Computed values

Cs$_{2}$ReClF$_{6}$ (space group C2/m) | DFT (r2SCAN) | Re magnetic moment 0.90 μ_B